First-principles data

Calculations on Al substituting for B in Ca2IrB in R3m (1-in-13 replacement) with BEEF-vdW (remark: doubtful: it includes the strain energy of another functional's geometry) yield a substitution energy E_sub of -0.6 eV.